DFT-PBE gives ZrTi2Nb2N5 (Imm2, #44) a length of lattice vector a of 3.092 Å, a lattice constant b of 4.403 Å, a lattice parameter c of 15.60 Å, a calculated density of 6.928 g/cm³ and a mean NN distance of 2.161 Å.

DFT-PBEsol predicts that GeSi3 (P3m1) has a length of lattice vector a of 3.870 Å, a lattice parameter c of 6.395 Å, a calculated density of 3.140 g/cm³ and a mean NN distance of 2.371 Å.

When ZrTiO4 (orthorhombic, Pbcn) is measured, the density is 5.06 g/cm³. DFT-PBEsol gives ZrTiO4 (C2/m) a length of lattice vector a of 10.89 Å, a lattice constant b of 3.918 Å, a lattice parameter c of 7.702 Å, a calculated density of 4.383 g/cm³, a mean NN distance of 1.946 Å and a conventional-cell β of 110.6 degrees.

DFT-PBE predicts that Ni4GeSi3 (Pm) (+1.5% biaxial strain in the (001) plane) has a length of lattice vector a of 5.335 Å, a lattice constant b of 3.415 Å, a lattice parameter c of 5.623 Å, a calculated density of 6.347 g/cm³, a mean NN distance of 2.315 Å and a smallest first-neighbour distance of nickel of 2.291 Å.